## isolated slab with 8 metal-atom layers built from bulk P21/c Hf₀.₅Zr₀.₅O₂ in the (011) orientation, alternating Hf and Zr planes, 1 O per surface per 38 Å² cell replaced by 2 Cl each
r2SCAN+rVV10 results
remark: not checked against measurements
avg. cation Bader charge, cation layer no. 7 from higher-vacuum-level surface: 2.65 e
avg. cation Bader charge, cation layer no. 8 from higher-vacuum-level surface: 2.60 e

## bare In0.5Ga0.5As(110), etch step *AsH2 + *AsH → *As + AsH3(g) (AsH3 forming from AsH2 and a neighbouring AsH; once the site has reacted with 3 HCl), 1.46 nm² cell
rev-vdW-DF2//r2SCAN+rVV10 results
remark: not checked against measurements; a higher saddle may lie on the way; the alloy is an ordered stand-in; the initial surface may have a lower form; the saddle covers only a later part of the step
activation barrier: 1.10 eV

## clean, distorted cubic TaN(100) surface, surface N atom (bonded to 2 Ta, and to C of the adsorbate; 0.8 Å above the adsorbate-free surface's top heavy atom) beside reacted CF2 (split into C (on N and Ta) and 2 × F (on Ta)), adsorbed at a surface density of 0.65 × 10¹⁴ per cm²
r2SCAN ΔSCF on r2SCAN+rVV10 geometries results
remark: its lab check passed, but had no case like this; the thin slab distorts; the surface is metastable, as it has a lower form; the slab is probably too thin, so it may be 0.4 eV off; other products may be lower
N 1s core-level binding energy relative to EF (calibrated against one experimental peak): 397.33 eV
N 1s chemical shift referenced to the substrate's own N 1s line: -1.10 eV
initial-state N 1s chemical shift referenced to the substrate signal: -1.33 eV
relaxation contribution to the N 1s chemical shift with respect to the substrate peak: 0.23 eV

## cubic Y2O3 (Ia-3), Al on Y's site, charge -1, spin 1/2, on the Y site with 6 O at a mean 2.28 Å, about C1 symmetry, nucleus: Al with 4 O at 1.85 to 1.89 Å, part of the defect, 3.64 Å from the atom with the most spin
DD-PBE0 on HSE06 geometries results
²⁷Al CQ: -4.63 MHz
atomic spin population (Voronoi partitioning): 0.004 electrons

## SiH₃ adsorbate on Mo(110) precovered with acetylacetonate (acac) at an areal density of 1.7 nm⁻², 1.75 nm² cell, acac: acetylacetonate
rev-vdW-DF2 results
remark: this method missed its lab check on clean surfaces; an adsorbed state may be short-lived; the search may have missed a lower arrangement of the layer
formation energy with SiH₄(g) and H₂(g) as reference states: -2.13 eV

## amorphous In₂O₃, O atom (bonded to 4 In; 3.10 Å from the defect) at interstitial H (charge +1; as a hydroxyl; nearest metals In at 2.6 Å, In at 2.6 Å, In at 2.6 Å, In at 2.7 Å and In at 2.8 Å)
r²SCAN results
remark: such values missed their lab check; a learned potential made the glass
oxygen-17 quadrupolar coupling C_Q: -2.44 MHz
electric field gradient asymmetry parameter: 0.29

## ZnF2(110), ligand transfer F* + Zn(CH3)2 → CH3* + ZnF(CH3), which hands CH3 to a top Zn atom (originally bonded to 5 F), 1.65 nm² cell
HSE06-D3(BJ)//r2SCAN+rVV10 results
remark: r2SCAN+rVV10 missed its lab check on barriers
Ea from the adsorbed state: 0.18 eV
transition-state energy vs. reactants at infinite separation: -0.55 eV
Ea,rev (from the adsorbed products): 0.06 eV
maximum energy climb along the path through desorption, from any state to a later one: 1.86 eV

## wurtzite AlN, substitutional carbon impurity at the nitrogen site next to a substitutional carbon impurity at the nitrogen site, charge +4, Cs symmetry, local vibrational mode: the only one, mainly a stretch of C-C
HSE06 at r2SCAN's lattice results
ν_harm: 1906 cm-1

## Si–N bond cleavage in Si(CH₃)(OH)₂-NHSiH₃ (a cluster model of SiCN) by H₂F₃⁻ in aqueous solution, 1 M etchant, 3 more waters treated explicitly, associative channel
r2SCAN-D4/SMD//B3LYP-D4 results
remark: this method missed its lab check; in ωB97M-V/SMD it lies below a neighboring minimum, so is no barrier from that side
Gibbs free energy of TS2 (Si–N bond cleavage) relative to the separated reactants at 25 °C: 0.0 kJ mol⁻¹

## monoclinic HfO₂, substitutional nitrogen impurity at the oxygen site next to a substitutional strontium impurity at the hafnium site, charge +2, spin 1/2, on the O site with 3 Hf at a mean 2.08 Å, about C1 symmetry, nucleus: N with 2 O at 1.34 to 1.38 Å, 3 Hf at 2.44 to 2.91 Å and 1 Sr at 2.99 Å, part of the defect and with the most spin
HSE results
p-orbital spin population in the atom's PAW sphere: 0.507 electrons

## a-InZnO (In:Zn = 5:1), In atom (bonded to 5 O; 2.69 Å from the defect) at interstitial H (charge -1; as a hydroxyl; nearest metals Zn at 2.3 Å, Zn at 2.6 Å, In at 2.7 Å, In at 2.7 Å and In at 3.0 Å)
HSE06 on r2SCAN geometries results
remark: such values missed their lab check, which had only other elements; a learned potential made the glass; it may ionize in a larger cell; metals trap two of the electrons, and in HSE06 such forms are almost never as stable as charge +1; includes a lasting rearrangement of the glass
¹¹⁵In C_Q: 278 MHz

## reaction Ti(N(CH3)2)2Cl2* + Si* → Ti(N(CH3)2)2Cl* + SiCl* on Si-terminated C54-TiSi2(111) precovered with 8.8 Si per nm², 1.82 nm² surface supercell
rev-vdW-DF2 results
remark: this method missed its lab check on clean surfaces' barriers; the search may have missed a lower arrangement of the layer; the barrier may be too low, as DFT didn't follow the whole path
activation barrier with respect to the separately adsorbed reactants: 0.19 eV

## aqueous Si-Si bond oxidation reaction Si(OH)₃-Si(SiH₃)₃ + H₂O₂ (cluster model of silicon), reactants plus 3 explicit H2O, etchant conc. 1 M, multistep oxidative route
PBE0-D3(BJ)/SMD//B3LYP-D4 results
remark: this method missed its lab check; in ωB97M-V/SMD it lies below a neighboring minimum, so is no barrier from that side
activation free energy ΔG‡ from the isolated reactants to TS1 at 25 °C (H transfer with formation of the Si-O bond): 71.5 kJ mol⁻¹

## solid LaF₃ (P-3c1), etch reaction LaF3(s) + 2 Hacnac(g) → LaF(acnac)2(g) + 2 HF(g) (acnac = 4-iminopent-2-en-2-olate)
r2SCAN+rVV10 results
energy of the overall reaction per atom removed: 4.76 eV

## initially bare Co(0001), after adsorbing 6.3 H per nm², removal of one surface atom as Co(g), 0.63 nm² cell
RPBE//r2SCAN+rVV10 results
remark: not checked against measurements; an upper bound
lowest removal energy found among the sites, with any ligands supplied by the surface: 5.62 eV

## TiN (Fm-3m), randomly placed Ta atoms on Ti sites, 2.9 per 100 lattice sites, or 6% of the Ti sites
LDA on PBEsol geometries results
density of states at the Fermi level: 0.41 states/(eV atom)

## VSi2 (P6222), N migration by the interstitial mechanism, in the fastest direction, within the (001) plane, under 1 bar of N2, as if the solution stayed dilute and no compound formed
RPBE + harmonic transition-state theory on rescaled r2SCAN geometries and vibrations results
remark: not checked against measurements
log10 permeability in atoms/(m·s) at 100 °C: -19.3
log10 permeability in atoms/(m·s) at 400 °C: -2.9
log10 permeability in atoms/(m·s) at 800 °C: 4.7

## clean m-ZrO₂(1̄11), C atom (bonded to 3 H and N; C-N 1.45 Å) of intact adsorbed Ti(NMe2)4, adsorbed at a surface density of 0.75 × 10¹⁴ per cm²
r2SCAN ΔSCF on r2SCAN+rVV10 geometries results
remark: its lab check passed, but had no case like this
C 1s BE (vs. E_vac of the adsorbate-free surface, one-point calibration to experiment): 290.65 eV

## gaseous PI2, name: phosphorus diiodide
binary-encounter-Bethe (BEB) theory on G0W0 levels//ωB97X-D3(BJ) results
remark: not checked against measurements
electron energy at which the ionization cross section peaks: 52 eV

## α-Al₂O₃ (R3̄c, rhombohedral), substitutional gallium impurity at the aluminum site next to a substitutional lanthanum impurity at the aluminum site, charge +2, spin 1, about C1 symmetry, nucleus: Ga with 5 O at 1.82 to 2.13 Å, part of the defect, 2.37 Å from the atom with the most spin
r2SCAN on HSE06 geometries results
nuclear quadrupole coupling constant (NQCC) of gallium-69: 28.8 MHz
atomic spin population (Voronoi partitioning): -0.004 electrons

## layered h-AlN (constrained flat) with 16.7% Y on the cation sublattice and the dopants restricted to every other c-plane, Al₄₀Y₈N₄₈ supercell, cell shape and volume relaxed to zero stress
r2SCAN+rVV10 results
remark: not checked against measurements
energy referenced to the wurtzite polymorph: 263.2 meV per formula unit

## amorphous In-Ga-Zn oxide (In:Ga:Zn = 1:3:2), O atom (neighbours Ga at 1.83 Å (which has 4 O), Zn at 1.97 Å (4 O), In at 2.20 Å (6 O)), defect-free, quenched sample 8, 1 eV broadening, energy scale calibrated to ZnO's measured peak
r2SCAN with a full core hole results
remark: not checked against measurements; a learned potential made the glass
oxygen K-edge photoabsorption cross section at peak 1 of 3: 1.04 Mb
absolute height of the 2nd of 3 peaks in the oxygen K-edge absorption spectrum: 0.79 Mb
σ_peak (O K-edge XAS, peak 3 of 3): 0.48 Mb

## a regular Si atom (as a self-trapping site) near the interface of HfO2/SiO2 on Si0.75Ge0.25(001) strained to Si, 0.2 Å into the amorphous HfO2 from interface 2, the first interface of SiO2 with HfO2, at a site bonded to 4 O
TASK results
remark: one site in one model; shallow levels aren't counted
stable charge from the valence band maximum to the conduction band minimum of Si₀.₇₅Ge₀.₂₅: 0.00 e

## SiO₂(101) surface in the α-cristobalite phase with a silanol number of 4.9 OH/nm² (single silanols), etch step (*CH2)SiF3 + HF(g) + H2O(g) → *CH3 + H2O(g) + SiF4(g) (HF breaking the last Si-C back bond, with H2O as the proton's relay), 1.63 nm² supercell
HSE06-D3(BJ)//r2SCAN+rVV10 results
remark: not checked against measurements
simultaneous adsorption energy of both reactant molecules (below zero when bound): -1.39 eV
overall reaction energy (isolated reactants to isolated products): -0.93 eV
relative energy of the adsorbed product state (separated reactants = 0): -1.61 eV
E(both gaseous products desorbed) − E(both adsorbed): 0.68 eV

## (0001) face of beta-Si₃N₄ carrying 6.0 NH₂ sites and 6.0 NH sites per nm², band of the antisymmetric Si-N stretch of NH bonded to two Si (mixed with the bend of NH bonded to two Si; 9 modes per cell), 1.5 nm² supercell
r2SCAN+rVV10 results
remark: such values missed their lab check in r2SCAN+rVV10
harmonic vibrational frequency of the band's lowest mode: 940 cm-1
harmonic vibrational frequency of the band's highest mode: 966 cm-1
ω_harm for an E-field along the surface normal: 940 cm-1
harmonic frequency for in-plane polarization: 953 cm-1

## reaction Ir(C2H4)2Cp(g) + 2 H2(g) → Ir(s) + 5/6 CpH(g) + 11/6 C2H4(g) + 7/6 CH4(g)
RPBE//rev-vdW-DF2 results
remark: this method missed its lab check, putting depositions too far uphill
reaction energy (electronic): -1.82 eV
thermodynamic driving force as ΔG of reaction at 200 °C, each gas at 1 bar: -2.49 eV
thermodynamic driving force as ΔG of reaction at 300 °C, each gas at 1 bar: -2.66 eV
thermodynamic driving force as ΔG of reaction at 400 °C, each gas at 1 bar: -2.83 eV

## intermediate in the aqueous cleavage of the W-O bond of WO2(OH)-OWO2OH (a cluster model of WO3) by HO2⁻ (keeping its O-O bond), 3 further explicit waters, etchant at 1 mol/L, a path on which the metal first binds the new group; at this point: with the bond whole and a new group other than water on the metal
ωB97M-V/SMD//B3LYP-D4 results
W–O(leaving group) Wiberg bond index: 0.71
IAO charge on the central W atom: 2.06 e
IAO charge on the leaving O: -0.84 e

## aqueous Si-Si bond oxidation reaction Si(SiH₃)(OH)₂-SiH₃ + H₂O₂ (cluster model of silicon), reactants plus 2 explicit H2O, etchant conc. 1 M, multistep oxidative route
DLPNO-CCSD(T)/CBS//B3LYP-D4 plus ωB97M-V/SMD solvation results
remark: this method missed its lab check
G(reactant complex) − G(separated reactants) at 25 °C: 18.3 kJ mol⁻¹
ΔG of the first intermediate (adduct) vs. separated reactants at 25 °C: 90.6 kJ mol⁻¹
Gibbs free energy of the second intermediate (adduct) relative to the separated reactants at 25 °C: 44.1 kJ mol⁻¹
Gibbs energy of the third transition state relative to the separated reactants (Si-O forming, Si-Si breaking, O-O breaking and H transfer, 25 °C): 79.0 kJ mol⁻¹
free energy of the product complex with respect to the isolated reactants at 25 °C: -540.2 kJ mol⁻¹

## germanium monovacancy near the interface of SiO₂ with the (001) face of germanium, 2.0 Å into the Ge from interface 1, at a site bonded to 4 Ge
r²SCAN results
remark: one site in one model; not converged with the cell's size; the same calculation in HSE06 missed its lab check
effective correlation energy U (negative for negative-U behavior), charge state -1: -0.01 eV
effective correlation energy U (negative for negative-U behavior), charge state -2: 0.85 eV
effective correlation energy U (negative for negative-U behavior), charge state -3: 0.87 eV

## gas-phase ligand-exchange reaction ScCl₃ + Ga(CH₃)₃ → Sc(CH₃)Cl₂ + Ga(CH₃)₂Cl
ωB97X-D3(BJ) results
length of the newly formed Ga–Cl bond in the second product: 2.17 Å
MBO(Ga–Cl) for the new bond in the second product: 1.04
Hirshfeld charge on Ga in the second product: 0.53 e

## a-GaZnO (Ga:Zn = 2:1), Ga atom (bonded to 4 O; 3.06 Å from the defect) at an O vacancy holding one H (charge +1; as H on metal; the missing O was bonded to 2 Ga and 1 Zn; nearest metals Ga at 1.6 Å, Zn at 2.4 Å, Ga at 2.4 Å, Ga at 3.1 Å and Ga at 3.1 Å)
LAK on r2SCAN geometries results
remark: such values missed their lab check; a learned potential made the glass
⁷¹Ga quadrupole coupling constant (C_Q): 9.7 MHz

## hexagonal Al1 C1 Ti2 (P6₃/mmc, hexagonal), vacancy-mediated migration of zirconium, substitutional on the Al site, paired with V_Al
r²SCAN results
remark: not checked against measurements
binding energy of the solute–vacancy pair (positive values mean binding): 0.01 eV